Simulation summary

formula	symmetry	case	functional	remark	result
tetragonal Ti2NbCN2	No. 107	-	HSE12+SOC	-	calculated band gap 0.00 eV
monoclinic HAlTeO5	No. 15	-	DFT-PBEsol	-	Hill shear modulus 39.24 GPa; Young's modulus E in the Hill approximation 97.88 GPa; Voigt-Reuss-Hill Poisson ratio ν_VRH 0.247; longitudinal sound speed in the polycrystalline material 5.260 km s⁻¹; speed of sound (shear waves, polycrystal) 3.047 km s⁻¹; Debye temperature from elastic constants 445.1 K
tetragonal Y4CS3	No. 139	point defect N(S) (site 1 of 2), on 1 of 12 sublattice sites	DFT-r2SCAN	-	cell length a 5.399 Å; c 10.85 Å; mean distance between the dopant and its 6 nearest neighbours 2.615 Å; relative variation of the volume per atom -2.062 %
monoclinic CoCu2	No. 10	-	HSEsol	-	calculated band gap 0.00 eV
monoclinic LiSc4AgZn2	No. 12	-	BEEF-vdW	-	calculated band gap 0.00 eV
tetragonal Sc2RuZn2	No. 139	-	DFT-PBEsol	-	C44 65.56 GPa; Voigt-Reuss-Hill Poisson ratio ν_VRH 0.272; longitudinal sound speed in the polycrystalline material 5.291 km s⁻¹; speed of sound (shear waves, polycrystal) 2.961 km s⁻¹; Debye temperature from elastic constants 385.2 K
tetragonal Pd2AuIn	No. 123	point defect V(Au)^{×}, 32-atom cell, μi = μi(pure element)	DFT-PBEsol	-	defect formation energy 1.46 eV
L21 MnRh2Al	-	point defect Co(Mn), on 1 of 8 sublattice sites	BEEF-vdW	-	density of states within about 0.4 eV of the Fermi energy 0.637 states/eV per atom; near-EF spin polarization 48.28 %; total spin magnetic moment of the cell 31.88 μB; maximum site-projected spin moment 3.461 μB
tetragonal Sr2PdNi3As4	No. 115	-	optB86b-vdW	-	formation energy from the elements -0.71 eV/atom
tetragonal Nb14WZn	No. 123	point defect V(Nb)^{×} (site 1 of 5), 32-atom cell, μi = μi(pure element)	DFT-HSE06	doubtful: it includes the strain energy of another functional's geometry	defect formation energy 2.87 eV
hexagonal chromium dinitride	No. 187	(11-20) slab, film 6.7 angstroms in thickness	PBEsol+DMFT	-	calculated band gap 0.00 eV
hexagonal Ta4VN5	No. 187	-	PBEsol+DMFT	-	largest paramagnetic-state d-shell local moment at long times 0.000 μB; largest instantaneous d-electron local moment 1.685 μB
tetragonal Ti3InAl2	No. 123	(110) slab, film 8.1 angstroms in thickness	DFT-r2SCAN	-	workfunction 4.11 eV
trigonal Ti2TaNbC2	No. 156	-	PET-OMat-S (machine-learned potential)	-	Hill shear modulus 64.01 GPa; Young's modulus E in the Hill approximation 170.8 GPa; C11 357.5 GPa; C12 94.02 GPa; C13 80.86 GPa; C33 324.1 GPa
trigonal Ti2Ni3Cu	No. 164	(11-20) slab, film 4.1 angstroms in thickness	optB86b-vdW	-	density of states within about 0.2 eV of the Fermi energy 0.992 states/eV per atom
Li8Pb3	C2/m	(110) surface, 8.1 Å film	DFT-r2SCAN	-	mean NN distance 2.772 Å; slab thickness between the outermost nuclei 6.872 Å; shortest interatomic contact 2.397 Å
Ti4N	Cmmm	neutral Ti vacancy (15-fold site), 30-atom cell	AM05	-	density of states within about 0.4 eV of the Fermi energy 1.084 states/eV per atom
orthorhombic Fe2HfSi2	No. 57	(010) slab, film 3.5 angstroms in thickness	DFT-r2SCAN	doubtful	magnetic moment 0.21 μB/atom
monoclinic Sc3SnO	No. 12	point defect Mn(Sn), on 1 of 6 sublattice sites	DFT-HSE06	doubtful: the cell isn't fully relaxed	density of states within about 0.4 eV of the Fermi energy 0.477 states/eV per atom; near-EF spin polarization 4.36 %; total spin magnetic moment of the cell 0.716 μB; maximum site-projected spin moment 4.068 μB
rhombohedral RbK2LaI6	No. 146	point defect V(K)^{×} (site 2 of 2), 30-atom cell, μi = μi(pure element)	r2SCAN+D4	doubtful: it includes the strain energy of another functional's geometry	defect formation energy 4.76 eV
Hf2PtAu	-	(001)-oriented slab, ~13 Å thick, indexed on the ordered crystal's axes	DFT-PBEsol	-	cell length a 4.337 Å; unit-cell edge length b 5.514 Å; mean NN distance 2.710 Å; height difference Δz between the highest and lowest atoms 11.21 Å
trigonal Pb2CdSe2Te	No. 164	-	MACE-MPA-0 (machine-learned potential)	-	compression modulus 46 GPa
trigonal niobium monosulfide	No. 164	point defect Ti(Nb), on 1 of 18 sublattice sites	DFT (LDA)	doubtful: it includes the strain energy of another functional's geometry	substitution energy E_sub -1.05 eV
trigonal Ti6Sn2O	No. 164	(0001) slab, film 14.2 angstroms in thickness	DFT-HSE06	doubtful: it includes the strain energy of another functional's geometry	surface energy σ 2.04 J/m²
rhombohedral HfTa2Nb2C5	No. 166	point defect V(Nb)^{×}, cell size N_atoms = 40	DFT-r2SCAN	-	average nearest-neighbor outward relaxation at the defect site 0.061 Å; displacement d_max of the most displaced host atom 0.076 Å
cubic Cs2NpBr6	No. 225	(111) slab, film 6.3 angstroms in thickness	DFT-HSE06	-	calculated band gap 3.32 eV
orthorhombic MnFe2Co8Ni	No. 35	-	DFT-PBEsol	doubtful	lowest ω_opt(Γ) (< 0 if imaginary) 155.9 cm-1
rhombohedral La3In3Sc2O12	No. 146	-	DFT-HSE06	-	theoretical density 5.936 g/cm^3; mean NN distance 2.158 Å; cell length a 9.471 Å; c 11.27 Å; mean nearest-neighbour (NN) distance of indium for a coordination number of 6 2.242 Å; mean nearest-neighbour (NN) distance of lanthanum for a coordination number of 6 2.402 Å
rhombohedral Pd2Se3	No. 167	(0001) slab, film 8.2 angstroms in thickness	DFT-PBEsol	-	calculated band gap 0.00 eV
MgZnSSe	P63mc	neutral S vacancy, 32-atom cell, from the pure elements	DFT-PBEsol	-	defect formation energy 3.78 eV
BaPt2Cd4	P42/mnm	In substituting for Cd, 1 in 16	DFT-HSE06	-	density of states within about 0.4 eV of the Fermi energy 0.290 states/eV per atom
monoclinic GaBNP	No. 12	2D sheet, 5L	HSE06+D3	-	calculated direct band gap 2.958 eV